We ran r2SCAN+rVV10 on Mo interstitial within a freestanding 2H-WS2 monolayer and found that its most stable charge state for EF at midgap is 0.00 e.